Calculated properties

PBEsol predicts that Cs2KSnOF5 (space group #107) (-1.6% strain applied along the [110] axis) has a cell volume per atom of 19.3 A^3/atom.

r2SCAN0 predicts that MoPO4 (space group #63) (under an applied pressure of 15 GPa) (remark: not the ground state) has a maximum spin magnetic moment on a single atom of 2.612 μ_B.

PBEsol gives ZnSnBr6 (space group #148) a cell volume per atom of 27.3 A^3/atom.

r2SCAN gives Tl2GeClBr5 (space group #107) (remark: doubtful) a hole conductivity effective mass (directional harmonic mean) of 1.118 m_0.